{"formula": "AlN", "sg": "F-43m", "case": "neutral H interstitial, 32-atom cell", "xc": "PBEsol", "remark": "doubtful", "total spin moment per cell [μB]": 0.216, "largest local spin magnetic moment μ_spin [μB]": 0.002}
{"formula": "In4TeSe2S", "sg": "P3m1", "case": "P substituting for S, 1 in 4", "xc": "PBE+D3(BJ)", "remark": "doubtful: the moment doesn't fit the electron count, so bands are partly filled on this k-mesh", "total spin moment per cell [μB]": 0.555, "largest local spin magnetic moment μ_spin [μB]": 0.049}
{"formula": "Cd₅HgSe₂Te₄", "sg": "P3m1", "case": "Bi substitutional on Se (Bi_Se) (site 2 of 2), 1 in 6", "xc": "r2SCAN", "remark": "doubtful", "total spin moment per cell [μB]": 1}
{"formula": "Zn₄SO₃", "sg": "P4̄3m", "case": "neutral Zn vacancy (V_Zn), 32-atom cell", "xc": "PBEsol", "remark": "doubtful: the moment doesn't fit the electron count, so bands are partly filled on this k-mesh", "total spin moment per cell [μB]": 1.561, "largest local spin magnetic moment μ_spin [μB]": 0.190}
{"formula": "Zr₃Si₃N₈", "sg": "R3", "case": "neutral N vacancy (V_N) (next to 3 Si), 28-atom cell", "xc": "LDA", "remark": "doubtful: the moment doesn't fit the electron count, so bands are partly filled on this k-mesh", "total spin moment per cell [μB]": 0.555, "largest local spin magnetic moment μ_spin [μB]": 0.086}
{"formula": "K₂MgH₄", "sg": "I4/mmm", "case": "O substitutional on H (O_H) (2-fold site), under +3.6% of biaxial strain in the (001) plane, 12.5% O", "xc": "LDA", "total spin moment per cell [μB]": 1, "largest local spin magnetic moment μ_spin [μB]": 0.150}
{"formula": "In₃PAs₂", "sg": "P3m1", "case": "Si substitutional on P (Si_P), 1 in 4", "xc": "PBEsol", "remark": "doubtful", "total spin moment per cell [μB]": 0.222, "largest local spin magnetic moment μ_spin [μB]": 0.022}
{"formula": "SrZnPF", "sg": "P4/nmm", "case": "Ge substitutional on P (Ge_P), 1 in 8", "xc": "PBEsol", "remark": "doubtful", "total spin moment per cell [μB]": 0.332, "largest local spin magnetic moment μ_spin [μB]": 0.060}
{"formula": "Li₂TaNbO₆", "sg": "R3", "case": "Ni substitutional on Li (Ni_Li) (site 1 of 2), 1 in 8", "xc": "PBEsol", "total spin moment per cell [μB]": 1.001, "largest local spin magnetic moment μ_spin [μB]": 1.072}
{"formula": "YBaCuFeO₅", "sg": "P4mm", "case": "N substitutional on O (N_O) (5-fold site), 10% N", "xc": "PBEsol", "total spin moment per cell [μB]": 7.61, "largest local spin magnetic moment μ_spin [μB]": 3.021}
{"formula": "LiAsF₆ (lithium hexafluoroarsenate)", "sg": "R3̄", "case": "Sn substitutional on As (Sn_As), 1 in 4", "xc": "r2SCAN", "total spin moment per cell [μB]": 1, "largest local spin magnetic moment μ_spin [μB]": 0.128}
{"formula": "KYS₂", "sg": "R3̄m", "case": "As substitutional on S (As_S), 12.5% As", "xc": "PW91", "total spin moment per cell [μB]": 0.931, "largest local spin magnetic moment μ_spin [μB]": 0.225}
{"formula": "Cd₄Zn₄SbSe₅Te₂", "sg": "Pmm2", "case": "far pair", "xc": "PBE+D3(BJ)", "remark": "doubtful", "total spin moment per cell [μB]": 0.129, "largest local spin magnetic moment μ_spin [μB]": 0.015}
{"formula": "Pb₂SO₅", "sg": "C2/m", "case": "In substitutional on Pb (In_Pb) (5-fold site), 12.5% In", "xc": "r2SCAN", "total spin moment per cell [μB]": 1, "largest local spin magnetic moment μ_spin [μB]": 0.440}
{"formula": "CdHgZn₃S₅", "sg": "Cm", "case": "neutral Zn vacancy (V_Zn) (site 1 of 3), 30-atom cell", "xc": "PBEsol", "remark": "doubtful: the moment doesn't fit the electron count, so bands are partly filled on this k-mesh", "total spin moment per cell [μB]": 0.805, "largest local spin magnetic moment μ_spin [μB]": 0.079}
{"formula": "In2GaAlO6", "sg": "P-6m2", "case": "neutral In vacancy, 30-atom cell", "xc": "PBEsol", "total spin moment per cell [μB]": 3, "largest local spin magnetic moment μ_spin [μB]": 0.299}
{"formula": "NaOH (sodium hydroxide)", "sg": "Pbcm", "case": "neutral H vacancy (V_H), 24-atom cell", "xc": "PBEsol", "total spin moment per cell [μB]": 1, "largest local spin magnetic moment μ_spin [μB]": 0.638}
{"formula": "Hf₂Zr₃S₁₀", "case": "P substitutional on S (P_S) (site 2 of 5) in a sheet, 1 in 20", "xc": "revPBE", "remark": "doubtful", "total spin moment per cell [μB]": 0.310, "largest local spin magnetic moment μ_spin [μB]": 0.078}
{"formula": "SiO2", "sg": "Ima2", "case": "N substituting for O (site 3 of 3), 12.5% N", "xc": "r2SCAN", "total spin moment per cell [μB]": 1, "largest local spin magnetic moment μ_spin [μB]": 0.577}
{"formula": "HfTi₂VO₈", "sg": "P2/m", "case": "neutral interstitial Li atom (Liᵢ), 24-atom cell", "xc": "r2SCAN", "total spin moment per cell [μB]": 3, "largest local spin magnetic moment μ_spin [μB]": 1.437}
{"formula": "Sr2NCl", "sg": "R-3m", "case": "neutral Cl vacancy, under +1% of biaxial strain in the (0001) plane, 28-atom cell", "xc": "PBEsol", "total spin moment per cell [μB]": 1, "largest local spin magnetic moment μ_spin [μB]": 0.017}
{"formula": "GaAl₂N₃", "sg": "P3m1", "case": "neutral Al vacancy (V_Al) (site 1 of 4), 48-atom cell", "xc": "PBEsol", "total spin moment per cell [μB]": 3, "largest local spin magnetic moment μ_spin [μB]": 0.476}
{"formula": "AgP₂BiS₆", "case": "Si substitutional on P (Si_P) (site 1 of 2) in a sheet, 1 in 6", "xc": "HSE06", "remark": "doubtful", "total spin moment per cell [μB]": 1}
{"formula": "molybdenum trioxide-II", "case": "N substitutional on O (N_O) (2-fold site), 4.17% N", "xc": "rev-vdW-DF2", "total spin moment per cell [μB]": 1, "largest local spin magnetic moment μ_spin [μB]": 0.497}